Simulation summary

We ran PET-MAD-S 1.6 (machine-learned potential) on Cd3In [Immm] (-1.6% uniaxial strain along [100]) and found that its energy relative to the unstrained structure is 1.580 meV per atom and its uniaxial stress σ (positive in tension) is -1.419 GPa.
We ran DFT (r2SCAN) on a sheet of MoSe₂ (+1.5% biaxial strain in its plane) and found that its energy relative to the unstrained structure is 6.007 meV per atom and its average in-plane stress σ_2D (+ tensile, − compressive) is 2.070 N/m.
We ran SevenNet-l3i5 (machine-learned potential) on Al₄PbBaTe₈ [P422] (+3% biaxial strain in the (001) plane, other dimensions held) and found that its energy relative to the unstrained structure is 9.828 meV per atom and its avg. in-plane stress (+ = tension) is 1.385 GPa.
We ran PET-OMAD-S (machine-learned potential) on ZrGeSi₂O₈ [C2/m] (+1.6% biaxial strain in the (001) plane) and found that its energy relative to the unstrained structure is 5.815 meV per atom and its avg. in-plane stress (+ = tension) is 6.166 GPa.
When Al₂CS [R3̄m] (+1% uniaxial strain along [1-100]) is calculated with SevenNet-l3i5 (machine-learned potential), the energy relative to the unstrained structure is 0.770 meV per atom and the uniaxial stress σ (positive in tension) is 1.990 GPa.
When Hf₂CSi [R3̄m] (+2% biaxial strain in the (0001) plane, other dimensions held) is calculated with SevenNet-0 (machine-learned potential), the energy relative to the unstrained structure is 13.25 meV per atom and the avg. in-plane stress (+ = tension) is 6.466 GPa.
We ran MACE-MPA-0 (machine-learned potential) on ordered Ge₀.₅Si₀.₅O₂ [C222₁] (+0.5% biaxial strain in the (010) plane) and found that its energy relative to the unstrained structure is 0.101 meV per atom and its avg. in-plane stress (+ = tension) is 0.210 GPa.
We ran MACE-MPA-0 (machine-learned potential) on ScMn₂BiO₆ [R3] (-0.8% biaxial strain in the (0001) plane) and found that its energy relative to the unstrained structure is 1.315 meV per atom and its avg. in-plane stress (+ = tension) is -2.141 GPa.
When a sheet of Ti2SSe3 (+1.5% uniaxial strain in its plane, at right angles to a shortest lattice vector, other dimensions held) is calculated with PET-OMAD-S (machine-learned potential), the energy relative to the unstrained structure is 1.411 meV per atom and the 2D uniaxial stress σ (positive in tension) is 0.876 N/m.
We ran MACE-MPA-0 (machine-learned potential) on GaAl₂BAs₄ [P4̄2m] (+2.4% biaxial strain in the (001) plane, other dimensions held) and found that its energy relative to the unstrained structure is 12.20 meV per atom and its avg. in-plane stress (+ = tension) is 3.695 GPa.
When CdZn3S2Se2 [R3m] (+1.2% biaxial strain in the (11-20) plane) is calculated with MACE-MPA-0 (machine-learned potential), the energy relative to the unstrained structure is 2.216 meV per atom and the avg. in-plane stress (+ = tension) is 1.252 GPa.
When ordered SnGe₀.₅Si₁.₅N₄ [Pm] (+2.4% uniaxial strain along [001]) is calculated with DFT (PBE), the energy relative to the unstrained structure is 3.212 meV per atom and the uniaxial stress σ (positive in tension) is 3.601 GPa.
We ran PBE+D3(BJ) on W₃NbSe₆Te₂ [Pm] (+0.8% uniaxial strain along [010]) and found that its energy relative to the unstrained structure is 0.626 meV per atom and its uniaxial stress σ (positive in tension) is 1.258 GPa.
When GaInO₃ [R3c] (+4.5% uniaxial strain along [0001]) is calculated with DFT (PBEsol), the energy relative to the unstrained structure is 13.13 meV per atom and the uniaxial stress σ (positive in tension) is 8.554 GPa.
We ran PET-OMat-S (machine-learned potential) on Nb₃CN₂ [P6̄m2] (-1.5% biaxial strain in the (0001) plane) and found that its energy relative to the unstrained structure is 10.15 meV per atom and its avg. in-plane stress (+ = tension) is -9.763 GPa.
We ran MACE-MPA-0 (machine-learned potential) on Fe3Co2Ni [Cmmm] (-0.5% uniaxial strain along [010]) (remark: doubtful: it relaxed to a cell whose proportions differ from the given one's by over 8%) and found that its energy relative to the unstrained structure is 0.180 meV per atom and its uniaxial stress σ (positive in tension) is -0.988 GPa.
When Ga2PAs [P3m1] (+2.4% biaxial strain in the (0001) plane, other dimensions held) is calculated with MACE-MPA-0+D3(BJ) (machine-learned potential), the energy relative to the unstrained structure is 14.35 meV per atom and the avg. in-plane stress (+ = tension) is 4.201 GPa.
When CuAu-ordered GaInP2 [P-4m2] (+2.4% biaxial strain in the (001) plane) is calculated with GFN1-xTB (tight binding), the energy relative to the unstrained structure is 7.832 meV per atom and the avg. in-plane stress (+ = tension) is 2.122 GPa.
When ordered Mg₀.₂₅Zn₀.₇₅O [P3m1] (-1.5% biaxial strain in the (0001) plane) is calculated with rigid-ion Morse (force field), the energy relative to the unstrained structure is 3.055 meV per atom and the avg. in-plane stress (+ = tension) is -2.852 GPa.
When 2H-SnS₂ (-1% uniaxial strain along [11-20]) is calculated with SevenNet-l3i5+D3(BJ) (machine-learned potential), the energy relative to the unstrained structure is 0.710 meV per atom and the uniaxial stress σ (positive in tension) is -1.024 GPa.
We ran PBE+D3(BJ) on stibnite-type Bi₂S₃ (-1.2% biaxial strain in the (001) plane) and found that its energy relative to the unstrained structure is 2.094 meV per atom and its avg. in-plane stress (+ = tension) is -1.072 GPa.
We ran r2SCAN+D3(BJ) on AuO₂F₆ [P1̄] (-1% uniaxial strain along [100]) and found that its energy relative to the unstrained structure is 0.356 meV per atom and its uniaxial stress σ (positive in tension) is -0.318 GPa.
We ran DFT (r2SCAN) on ordered TiPtSi₀.₅Ge₀.₅ [P4̄m2] (-2.4% uniaxial strain along [100]) and found that its energy relative to the unstrained structure is 6.139 meV per atom and its uniaxial stress σ (positive in tension) is -4.665 GPa.
We ran DFT (PBEsol) on ordered ZnS₀.₆Te₀.₄ [R3m] (-3% uniaxial strain along [11-20]) and found that its energy relative to the unstrained structure is 5.878 meV per atom and its uniaxial stress σ (positive in tension) is -2.543 GPa.